Relaxed structures from a DFT study of these cases:
- a Ga dangling bond (backed by three N) with Ge in place of the Ga near the interface of SiO2 on the polar faces of Al0.25Ga0.75N
- a Ga dangling bond (backed by three N) near the interface of SiO2 on the polar faces of Al0.25Ga0.75N

They can include metastable forms and reference structures, such as a clean host or a free molecule. Learned potentials proposed many of the starting structures, and made any amorphous part.

A periodic cell (Al20Ga58GeH5N75O73Si33, charge +2), relaxed in HSE06:
265
Lattice="11.4786 0 0 -0.4415 11.4701 0 0.8757 -0.6175 24.9292" pbc="T T T"
H 4.163 2.715 0.001
N 8.44 7.161 0.492
N 2.247 8.82 0.487
N 4.56 11.04 0.632
N 9.339 4.14 0.727
N 0.104 6.429 0.74
N 5.363 7.903 0.721
N 6.176 4.873 0.792
N 3.233 5.697 0.759
N 1.816 0.39 0.919
N 7.154 1.882 0.919
N 0.969 3.373 0.899
N 10.693 9.541 0.876
N 7.716 10.292 0.875
N 10.305 1.118 0.978
N 4.061 2.674 1.014
Ga 10.227 7.692 1.244
Ga 4.034 9.274 1.24
Ga 3.679 0.822 1.347
Ga 7.964 5.396 1.261
Ga 1.861 7.016 1.29
Ga 7.157 8.482 1.316
Al 0.989 10.04 1.302
Ga 6.728 0.056 1.376
Ga 8.942 2.375 1.431
Ga 11.09 4.682 1.363
Al 4.953 6.153 1.408
Al 0.527 1.632 1.495
Ga 5.839 3.15 1.538
Ga 2.718 3.958 1.464
Al 9.42 10.831 1.451
N 10.192 7.696 3.235
N 1.024 9.957 3.233
N 6.69 0.058 3.337
N 3.647 0.829 3.34
N 11.09 4.664 3.324
N 7.951 5.428 3.27
N 4.922 6.195 3.319
N 1.893 6.987 3.293
N 7.076 8.456 3.279
N 4.028 9.2 3.253
N 9.365 10.765 3.334
N 0.552 1.62 3.37
N 8.889 2.38 3.387
N 2.725 3.974 3.413
N 5.821 3.181 3.461
Ga 1.869 0.293 3.9
Ga 10.241 1.094 3.929
Ga 9.304 4.188 3.93
Al 6.235 4.954 3.937
Al 3.178 5.726 3.935
Ga 0.081 6.462 3.88
Ga 8.43 7.201 3.9
Al 5.339 7.966 3.885
Al 2.304 8.734 3.899
Ga 10.705 9.474 3.872
Ga 7.579 10.243 3.919
Ga 4.491 10.985 3.941
Ga 7.122 1.842 3.979
Ga 4.035 2.629 3.976
Ga 0.948 3.414 3.973
N 5.312 7.998 5.816
N 2.309 8.707 5.833
N 10.688 9.482 5.835
N 1.844 0.298 5.869
N 10.226 1.077 5.877
N 7.084 1.804 5.928
N 0.903 3.415 5.936
N 9.336 4.186 5.896
N 6.22 4.946 5.852
N 3.134 5.723 5.862
N 0.085 6.425 5.869
N 8.423 7.223 5.866
N 7.526 10.276 5.889
N 4.495 10.965 5.927
N 4.009 2.623 5.953
Ga 8.882 2.355 6.431
Al 11.074 4.681 6.443
Al 1.82 6.965 6.42
Ga 9.333 10.744 6.438
Al 6.665 0.045 6.486
Ga 3.604 0.796 6.492
Ga 0.516 1.575 6.463
Ga 5.805 3.156 6.492
Ga 2.684 3.937 6.476
Ga 7.976 5.446 6.503
Ga 4.912 6.225 6.513
Ga 10.203 7.717 6.459
Ga 7.074 8.481 6.499
Al 4.027 9.212 6.491
Ga 0.969 9.98 6.484
N 11.05 4.645 8.349
N 1.804 6.934 8.321
N 6.644 0.058 8.39
N 0.541 1.535 8.447
N 8.864 2.328 8.357
N 10.161 7.738 8.414
N 4.035 9.171 8.433
N 9.326 10.731 8.381
N 3.57 0.846 8.476
N 5.751 3.189 8.48
N 2.69 3.9 8.522
N 7.907 5.422 8.476
N 4.934 6.214 8.549
N 7.016 8.447 8.482
N 0.975 10.029 8.473
Al 4.025 2.614 8.913
Ga 0.855 3.354 8.926
Ga 9.264 4.112 8.936
Al 1.851 0.307 9.043
Ga 10.185 1.048 8.96
Ga 7.103 1.85 9.003
Ga 3.131 5.747 9.02
Ga 11.499 6.455 8.956
Ga 7.552 10.246 8.999
Ga 4.457 10.978 9.034
Al 6.201 4.919 9.127
Ga 8.403 7.223 9.085
Ga 2.246 8.665 9.056
Ga 10.658 9.506 9.066
Al 5.314 7.978 9.182
N 3.93 2.685 10.848
N 11.474 6.437 10.839
N 10.203 1.085 10.871
N 7.142 1.852 10.948
N 9.249 4.011 10.852
N 7.588 10.258 10.919
N 1.88 0.328 10.998
N 2.194 8.505 11.021
N 10.692 9.559 11.05
N 4.423 10.958 11.032
N 0.885 3.325 11.085
N 6.226 4.89 11.123
N 3.039 5.643 11.125
N 8.4 7.209 11.067
Ge 2.613 3.889 11.155
N 5.229 8.025 11.189
Ga 6.683 0.059 11.532
Ga 3.669 0.872 11.508
Al 0.442 1.459 11.545
Al 8.902 2.294 11.532
Ga 10.921 4.713 11.47
Ga 8.103 5.383 11.51
Ga 1.036 9.962 11.543
Ga 5.794 3.05 11.614
Ga 9.322 10.799 11.561
Ga 10.198 7.709 11.736
Ga 7.103 8.537 11.715
Al 3.801 9.26 11.726
Al 1.57 6.783 11.761
Ga 4.919 6.189 11.861
O 9.973 5.383 12.945
O 5.13 2.003 13.022
O 11.668 0.974 13.17
O 9.267 2.201 13.22
H 10.43 8.029 13.223
O 2.721 9.785 13.158
O 6.925 -0.059 13.291
O 0.972 6.129 13.319
O 7.528 8.944 13.449
O 4.969 5.935 13.654
O 9.054 11.109 13.739
Si 10.26 1.166 13.948
Si 11.087 5.684 14.12
Si 7.488 10.433 14.056
Si 5.433 2.35 14.603
O 6.652 3.462 14.576
O 3.45 7.772 14.595
Si 3.089 9.338 14.719
O 11.159 4.275 14.898
Si 4.178 6.381 15
O 4.408 10.202 14.972
O 4.022 2.934 15.081
O 10.511 6.759 15.171
O 3.007 5.286 15.324
O 10.676 1.675 15.415
O 8.089 5.67 15.513
O 5.793 1.13 15.576
O 6.946 10.498 15.576
O 1.552 2.939 15.812
Si 7.395 4.2 15.839
Si 11.423 3.045 15.914
Si 2.936 3.767 15.909
O 1.972 9.522 15.851
Si 5.433 11.018 15.911
Si 9.212 6.731 16.133
O 5.128 6.622 16.319
O 8.818 8.297 16.397
O 8.46 3.181 16.48
O 11.045 9.725 16.667
O 6.215 4.391 16.928
Si 1.074 9.425 17.207
Si 9.58 9.423 17.305
O 10.842 3.278 17.412
O 4.957 10.703 17.405
O 3.276 3.836 17.451
O 8.685 10.751 17.544
Si 5.778 5.803 17.595
O 9.639 6.17 17.582
Si 9.288 3.06 17.884
O 1.157 7.974 17.961
O 1.577 10.575 18.246
O 7.132 6.355 18.326
O 9.082 1.644 18.607
O 4.674 5.608 18.745
Si 3.346 4.674 18.813
Si 8.613 5.811 18.788
O 9.925 8.93 18.809
Si 8.61 0.122 18.853
O 8.728 4.195 18.905
Si 5.501 -0.353 18.971
O 2.06 5.637 18.988
O 7.04 0.07 19.136
O 4.613 0.983 19.218
Si 1.519 7.128 19.323
Si 1.798 -0.321 19.759
O 2.163 1.247 19.924
O 3.502 3.504 19.894
O 4.6 9.816 19.851
O 2.729 7.923 20.031
Si 3.64 1.914 20.138
Si 10.037 9.867 20.14
O 9.074 6.493 20.162
O 11.32 10.833 20.166
O 8.807 10.9 20.173
O 11.712 6.922 20.32
Si 3.389 9.205 20.762
O 2.291 10.386 20.831
Si 10.271 7.146 21.036
O 10.073 8.738 21.28
O 4.283 1.914 21.611
O 5.764 -0.233 22.139
O 3.655 8.72 22.302
O 10.07 6.474 22.535
Si 5.199 1.159 22.673
O 6.127 8.627 23.218
O 5.323 4.21 23.259
O 11.424 4.287 23.336
O 1.567 7.288 23.256
O 10.156 1.916 23.424
O 8.734 4.111 23.432
O 2.716 4.672 23.387
O 7.36 6.255 23.412
O 6.379 1.938 23.47
O 8.158 -0.569 23.622
O 1.503 0.866 23.567
O 4.622 6.61 23.582
O 8.716 8.325 23.567
Si 2.684 8.375 23.575
Ga 5.975 10.363 23.564
Ga 1.164 5.56 23.705
Si 8.924 6.738 23.659
O 1.951 9.839 23.726
O 10.293 10.341 23.688
O 4.09 0.612 23.804
Si 10.161 3.459 23.834
Ga 6.973 3.714 23.764
Ga 11.231 0.587 23.915
Si 4.161 5.067 23.879
Si 6.106 7.217 23.869
Si 8.816 9.841 24.032
Si 2.666 -0.08 24.085
H 7.981 1.24 24.824
H 1.877 2.731 24.805
H 11.518 9.03 24.786

A periodic cell (Al20Ga58GeH5N75O73Si33, charge +2), relaxed in HSE06:
265
Lattice="11.4786 0 0 -0.4415 11.4701 0 0.8757 -0.6175 24.9292" pbc="T T T"
N 8.504 7.179 0.499
N 2.313 8.835 0.476
N 4.633 11.069 0.615
N 9.416 4.159 0.72
N 0.173 6.445 0.745
N 5.43 7.933 0.718
N 6.247 4.894 0.78
N 3.303 5.717 0.76
N 1.899 0.418 0.9
N 7.234 1.907 0.899
N 1.048 3.397 0.89
N 10.769 9.565 0.868
N 7.794 10.32 0.872
N 10.384 1.135 0.961
N 4.145 2.698 0.989
Ga 10.302 7.715 1.238
Ga 4.105 9.305 1.225
Ga 3.76 0.85 1.33
Ga 8.039 5.412 1.255
Ga 1.933 7.037 1.286
Ga 7.231 8.511 1.312
Al 1.068 10.066 1.288
Ga 6.805 0.084 1.359
Ga 9.024 2.394 1.42
Ga 11.166 4.7 1.361
Al 5.029 6.176 1.397
Al 9.499 10.856 1.446
Al 0.605 1.656 1.476
Ga 5.92 3.173 1.523
Ga 2.801 3.976 1.456
N 10.287 7.729 3.231
N 4.121 9.236 3.243
N 1.117 9.989 3.22
N 6.79 0.093 3.322
N 3.743 0.864 3.321
N 11.185 4.695 3.321
N 8.05 5.458 3.26
N 5.018 6.226 3.31
N 1.987 7.02 3.291
N 7.175 8.489 3.273
N 9.46 10.798 3.329
N 0.643 1.651 3.352
N 8.988 2.411 3.374
N 5.922 3.21 3.447
N 2.823 4.003 3.406
Ga 1.966 0.329 3.877
Ga 10.336 1.126 3.927
Ga 9.401 4.217 3.926
Al 6.339 4.984 3.921
Al 3.276 5.76 3.923
Ga 0.176 6.494 3.873
Ga 8.528 7.231 3.896
Al 5.44 8.001 3.865
Al 2.401 8.771 3.888
Ga 10.799 9.507 3.863
Ga 7.676 10.278 3.914
Ga 4.593 11.024 3.921
Ga 7.227 1.874 3.972
Ga 4.138 2.66 3.962
Ga 1.042 3.442 3.959
N 1.958 0.345 5.841
N 6.348 4.983 5.831
N 5.436 8.041 5.79
N 2.422 8.754 5.83
N 10.796 9.523 5.826
N 10.336 1.118 5.878
N 7.211 1.846 5.921
N 4.13 2.661 5.938
N 1.013 3.451 5.922
N 9.454 4.223 5.888
N 3.249 5.765 5.858
N 0.198 6.467 5.867
N 8.541 7.258 5.864
N 7.643 10.318 5.887
N 4.619 11.017 5.904
Ga 9.003 2.403 6.45
Ga 2.797 3.966 6.441
Al 11.188 4.718 6.434
Al 1.931 7.009 6.405
Ga 9.449 10.786 6.445
Al 6.787 0.093 6.484
Ga 3.717 0.833 6.472
Ga 0.63 1.611 6.456
Ga 5.932 3.198 6.474
Ga 8.103 5.48 6.512
Ga 5.049 6.268 6.473
Ga 10.317 7.761 6.459
Ga 7.197 8.522 6.492
Al 4.162 9.265 6.451
Ga 1.071 10.04 6.459
N 11.187 4.691 8.339
N 1.934 6.992 8.332
N 6.784 0.116 8.393
N 3.697 0.888 8.449
N 0.669 1.574 8.431
N 9.003 2.391 8.382
N 10.298 7.789 8.421
N 4.199 9.239 8.38
N 1.089 10.11 8.443
N 9.464 10.773 8.394
N 5.895 3.239 8.453
N 2.822 3.934 8.49
N 8.055 5.459 8.48
N 5.093 6.264 8.501
N 7.156 8.494 8.472
Al 4.173 2.651 8.866
Ga 0.977 3.385 8.914
Ga 3.304 5.771 8.895
Ga 0.124 6.486 8.939
Ga 2.404 8.79 8.926
Ga 10.319 1.096 8.973
Ga 7.239 1.912 9.012
Ga 9.419 4.173 9.005
Ga 7.687 10.29 8.999
Ga 4.591 11.044 9.025
Al 1.987 0.372 9.064
Al 6.348 4.963 9.127
Ga 8.535 7.259 9.104
Al 5.454 8.029 9.148
Ga 10.801 9.553 9.091
N 4.098 2.748 10.774
N 10.343 1.132 10.881
N 9.478 4.104 10.918
N 0.174 6.489 10.87
N 2.395 8.674 10.868
N 7.727 10.304 10.921
N 2.037 0.403 11.028
N 7.275 1.929 10.973
N 1.065 3.332 11.019
Ge 2.77 3.926 11.044
N 3.204 5.687 11.021
N 4.558 11.034 11.021
N 6.341 4.934 11.102
N 8.557 7.259 11.052
N 10.863 9.598 11.102
Al 1.873 6.969 11.197
N 5.358 8.073 11.156
Ga 6.83 0.115 11.512
Ga 3.837 0.977 11.583
Al 0.576 1.491 11.589
Al 9.055 2.374 11.554
Ga 5.897 3.103 11.614
Ga 11.185 4.722 11.552
Ga 8.205 5.423 11.65
Ga 1.213 10.05 11.628
Ga 9.457 10.843 11.575
Ga 7.248 8.564 11.694
Al 3.967 9.344 11.668
Ga 5.065 6.237 11.833
Ga 10.345 7.768 11.758
O 5.011 1.986 12.979
O 2.649 9.795 13.096
O 11.726 0.937 13.197
O 9.342 2.138 13.237
O 6.946 -0.01 13.283
O 11.421 5.113 13.286
O 8.737 5.233 13.348
H 10.576 7.83 13.275
O 7.488 8.956 13.46
O 4.937 5.956 13.615
O 9.076 11.049 13.718
Si 10.3 1.08 13.97
Si 7.473 10.448 14.05
Si 10.099 5.219 14.207
O 3.258 7.69 14.484
Si 5.135 2.277 14.618
O 6.338 3.383 14.727
Si 2.98 9.267 14.666
Si 4.067 6.34 14.928
O 4.383 10.008 14.88
O 3.639 2.775 14.984
O 2.886 5.234 15.135
O 10.141 3.978 15.22
O 10.083 6.536 15.169
O 5.469 1.003 15.521
O 10.611 1.44 15.502
O 6.875 10.533 15.557
O 1.112 3.22 15.702
Si 2.629 3.767 15.784
O 7.719 5.581 15.826
O 1.882 9.491 15.814
Si 5.312 10.916 15.85
Si 11.028 2.934 16.04
Si 7.085 4.072 16.024
O 4.94 6.563 16.302
Si 8.913 6.65 16.269
O 8.621 8.248 16.495
O 10.918 9.611 16.626
O 8.091 3.01 16.701
O 5.874 4.277 17.076
Si 0.955 9.351 17.168
O 3.01 3.814 17.321
Si 9.468 9.365 17.334
O 4.813 10.56 17.326
O 10.559 3.041 17.588
Si 5.534 5.759 17.633
O 8.619 10.723 17.597
O 9.411 6.136 17.716
O 1.067 7.895 17.907
Si 8.993 2.949 18.064
O 1.422 10.502 18.225
O 6.873 6.276 18.432
Si 3.109 4.583 18.725
O 4.359 5.617 18.717
O 8.786 1.564 18.834
O 9.862 8.885 18.829
Si 8.448 -0.002 18.926
O 1.794 5.493 18.948
Si 8.371 5.761 18.902
Si 4.9 10.961 18.898
O 8.492 4.147 19.044
O 6.883 -0.178 19.122
O 4.494 0.856 19.127
Si 1.353 7.018 19.271
Si 1.673 -0.416 19.756
O 3.369 3.381 19.751
O 4.412 9.678 19.773
O 2.105 1.126 19.972
O 2.579 7.747 20.023
Si 3.58 1.816 20.077
O 11.535 6.851 20.248
Si 9.935 9.818 20.165
O 8.649 10.772 20.238
O 11.175 10.84 20.163
O 8.86 6.478 20.256
Si 3.241 9.05 20.711
O 2.111 10.2 20.8
Si 10.145 7.101 21.03
O 10.009 8.693 21.301
O 4.335 1.894 21.5
O 5.792 -0.241 22.104
O 3.63 8.627 22.235
O 10.062 6.446 22.541
Si 5.247 1.175 22.602
O 6.135 8.645 23.206
O 5.363 4.205 23.264
O 11.481 4.298 23.322
O 1.556 7.318 23.295
O 10.215 1.924 23.423
O 6.439 1.951 23.386
O 8.79 4.113 23.435
O 2.766 4.699 23.39
O 7.393 6.258 23.424
Ga 6.032 10.389 23.532
O 8.217 -0.56 23.611
O 1.562 0.877 23.55
O 4.676 6.618 23.587
O 8.735 8.329 23.594
Si 2.717 8.372 23.567
Ga 7.026 3.719 23.741
Ga 1.208 5.574 23.707
Si 8.953 6.741 23.681
O 2.051 9.866 23.711
O 10.351 10.345 23.665
O 4.142 0.673 23.759
Si 10.221 3.469 23.827
Ga 11.293 0.591 23.897
Si 4.215 5.08 23.881
Si 6.151 7.239 23.868
Si 8.876 9.852 24.027
Si 2.741 -0.05 24.066
H 8.072 1.264 24.804
H 1.957 2.763 24.795
H 11.589 9.047 24.777
H 5.111 2.117 24.904

A periodic cell (Al20Ga58GeH5N75O73Si33, charge +1, net moment 1 μB), relaxed in HSE06:
265
Lattice="11.4786 0 0 -0.4415 11.4701 0 0.8757 -0.6175 24.9292" pbc="T T T"
N 8.415 7.164 0.491
N 2.22 8.825 0.471
N 4.532 11.036 0.614
N 9.309 4.141 0.703
N 3.207 5.699 0.729
N 0.076 6.431 0.711
N 5.34 7.903 0.7
N 6.151 4.874 0.77
N 1.781 0.388 0.9
N 7.125 1.882 0.9
N 0.938 3.373 0.872
N 10.665 9.54 0.861
N 7.687 10.292 0.859
N 10.275 1.122 0.96
N 4.031 2.675 0.994
Ga 10.201 7.691 1.236
Ga 4.007 9.27 1.228
Ga 3.645 0.822 1.327
Ga 11.06 4.683 1.34
Ga 7.937 5.395 1.253
Ga 1.832 7.015 1.269
Ga 7.129 8.483 1.309
Al 0.958 10.04 1.294
Ga 6.699 0.058 1.363
Ga 8.911 2.377 1.417
Ga 2.687 3.96 1.438
Al 4.925 6.152 1.388
Al 9.391 10.833 1.435
Al 0.497 1.634 1.48
Ga 5.809 3.151 1.518
N 10.159 7.691 3.219
N 3.992 9.195 3.234
N 0.988 9.954 3.218
N 6.653 0.057 3.317
N 3.609 0.824 3.313
N 0.517 1.618 3.348
N 11.053 4.664 3.293
N 7.915 5.423 3.253
N 4.888 6.191 3.293
N 1.858 6.984 3.263
N 7.04 8.453 3.263
N 9.329 10.765 3.314
N 8.853 2.381 3.366
N 5.786 3.18 3.435
N 2.689 3.973 3.378
Ga 1.833 0.293 3.891
Ga 10.206 1.095 3.914
Ga 9.273 4.187 3.92
Al 6.196 4.949 3.927
Al 3.142 5.722 3.915
Ga 0.049 6.454 3.869
Ga 8.394 7.195 3.886
Al 5.302 7.959 3.872
Al 2.267 8.726 3.884
Ga 10.666 9.47 3.857
Ga 7.541 10.242 3.902
Ga 4.451 10.984 3.925
Ga 7.085 1.843 3.964
Ga 3.997 2.628 3.952
Ga 0.912 3.415 3.952
N 6.174 4.938 5.835
N 3.091 5.717 5.824
N 0.048 6.415 5.849
N 8.379 7.212 5.844
N 5.268 7.989 5.793
N 2.265 8.694 5.812
N 10.639 9.473 5.813
N 1.798 0.296 5.856
N 10.182 1.078 5.855
N 7.041 1.801 5.905
N 3.965 2.615 5.907
N 0.86 3.415 5.894
N 9.3 4.183 5.878
N 7.48 10.27 5.862
N 4.448 10.961 5.904
Ga 8.836 2.355 6.419
Al 11.042 4.668 6.447
Al 1.785 6.945 6.42
Ga 10.163 7.698 6.437
Ga 9.286 10.744 6.412
Al 6.62 0.043 6.463
Ga 3.562 0.804 6.48
Ga 0.47 1.593 6.453
Ga 5.748 3.145 6.481
Ga 2.641 3.931 6.469
Ga 7.931 5.434 6.492
Ga 4.854 6.214 6.508
Ga 7.029 8.473 6.478
Al 3.984 9.204 6.467
Ga 0.923 9.969 6.457
N 8.811 2.33 8.34
N 11.019 4.629 8.345
N 1.769 6.907 8.316
N 9.266 10.732 8.347
N 6.595 0.054 8.359
N 0.484 1.553 8.418
N 2.651 3.888 8.434
N 10.113 7.711 8.383
N 3.99 9.163 8.397
N 0.913 10.008 8.44
N 3.517 0.845 8.465
N 5.69 3.172 8.458
N 7.857 5.404 8.461
N 4.869 6.2 8.521
N 6.97 8.438 8.452
Ga 10.137 1.053 8.935
Al 3.948 2.639 8.947
Ga 9.236 4.106 8.934
Al 1.775 0.304 8.966
Ga 7.049 1.846 8.99
Ga 0.866 3.369 9.005
Ga 11.461 6.437 8.959
Ga 2.208 8.644 9.021
Ga 10.577 9.484 9.009
Ga 7.494 10.242 8.976
Ga 4.413 10.965 9.001
Al 6.13 4.905 9.091
Ga 3.07 5.675 9.085
Ga 8.354 7.209 9.056
Al 5.263 7.959 9.153
N 10.136 1.081 10.842
N 11.435 6.431 10.844
N 1.771 0.302 10.906
N 7.097 1.841 10.926
N 3.875 2.666 10.859
N 9.191 4.02 10.861
N 7.519 10.253 10.89
N 0.838 3.325 11.045
N 8.347 7.185 11.037
N 2.141 8.54 10.993
N 10.578 9.522 10.983
N 4.366 10.945 10.998
N 6.138 4.879 11.068
N 2.997 5.63 11.108
N 5.192 8.016 11.136
Ga 3.555 0.839 11.31
Ga 0.904 9.945 11.348
Ga 7.979 5.366 11.405
Ga 6.618 0.061 11.527
Al 0.381 1.487 11.487
Al 8.846 2.292 11.525
Ga 10.893 4.684 11.48
Ga 9.254 10.797 11.524
Ga 5.722 3.034 11.589
Ge 2.584 3.853 11.665
Al 1.558 6.791 11.733
Ga 10.141 7.667 11.73
Ga 7.053 8.521 11.68
Al 3.781 9.238 11.717
Ga 4.83 6.185 11.815
O 10.091 5.334 13.012
O 11.656 0.967 13.11
O 5.287 2.123 13.111
O 9.25 2.192 13.208
H 10.351 8.027 13.208
O 2.935 9.564 13.24
O 6.892 -0.135 13.276
O 1.053 6.22 13.343
O 7.559 8.91 13.399
O 4.995 6.055 13.621
O 9.05 11.106 13.694
Si 10.269 1.168 13.912
Si 7.503 10.392 14.019
Si 11.2 5.703 14.15
Si 5.612 2.392 14.673
O 6.787 3.545 14.677
Si 3.206 9.315 14.831
O 11.331 4.324 14.983
O 3.588 7.772 15.001
Si 4.3 6.341 15.056
O 4.422 10.314 15.114
O 10.599 6.781 15.197
O 4.212 2.866 15.281
O 3.139 5.212 15.303
O 10.739 1.693 15.362
O 6.064 1.161 15.604
O 8.202 5.674 15.639
O 7.025 10.431 15.558
O 1.679 2.848 15.759
Si 11.554 3.015 15.898
Si 3.037 3.716 15.932
O 1.98 9.573 15.852
Si 7.552 4.189 15.953
Si 5.565 11.055 15.956
Si 9.33 6.749 16.193
O 5.337 6.435 16.327
O 8.657 3.171 16.524
O 8.893 8.306 16.451
O 11.069 9.795 16.734
O 6.425 4.274 17.119
Si 1.115 9.474 17.217
O 11.03 3.199 17.431
Si 9.612 9.449 17.365
O 3.237 3.866 17.497
O 5.165 10.771 17.48
O 8.672 10.745 17.631
Si 5.926 5.711 17.671
O 9.783 6.219 17.651
Si 9.477 3.04 17.927
O 1.191 8.027 17.992
O 1.643 10.615 18.259
O 7.255 6.311 18.416
O 9.234 1.642 18.676
Si 3.398 4.71 18.838
O 4.763 5.588 18.774
Si 8.759 5.803 18.838
Si 8.678 0.153 18.947
O 8.947 4.194 18.945
O 9.969 8.946 18.865
Si 5.601 -0.281 19.038
O 2.143 5.707 19.028
O 4.662 1.028 19.246
O 7.118 0.188 19.295
Si 1.583 7.189 19.347
Si 1.856 -0.276 19.763
O 2.192 1.299 19.909
O 3.545 3.548 19.931
O 4.678 9.869 19.887
O 2.789 8.003 20.04
Si 3.668 1.956 20.148
O 9.174 6.491 20.224
Si 10.109 9.879 20.19
O 11.388 10.849 20.188
O 8.878 10.909 20.255
O 11.798 6.954 20.369
Si 3.452 9.274 20.784
O 2.366 10.467 20.847
Si 10.359 7.165 21.09
O 10.166 8.755 21.334
O 4.272 1.933 21.636
O 5.75 -0.225 22.144
O 3.671 8.767 22.328
O 10.129 6.494 22.591
Si 5.183 1.162 22.685
O 5.31 4.217 23.234
O 1.574 7.287 23.225
O 6.139 8.624 23.192
O 11.42 4.264 23.32
O 10.127 1.914 23.401
O 8.719 4.113 23.399
O 2.7 4.682 23.354
O 7.364 6.259 23.397
O 1.478 0.87 23.543
O 6.361 1.942 23.481
O 8.709 8.33 23.547
O 8.134 -0.567 23.607
O 4.618 6.613 23.555
Si 2.668 8.388 23.567
Ga 5.952 10.353 23.561
Ga 1.143 5.562 23.68
Si 8.925 6.747 23.662
O 1.908 9.84 23.705
O 10.268 10.349 23.681
O 4.065 0.602 23.8
Si 10.14 3.457 23.813
Ga 6.959 3.724 23.751
Si 6.101 7.216 23.849
Ga 11.206 0.594 23.902
Si 4.145 5.074 23.851
Si 8.792 9.845 24.019
Si 2.634 -0.082 24.068
H 7.95 1.239 24.805
H 1.842 2.726 24.778
H 11.491 9.028 24.771
H 5.015 2.101 24.913
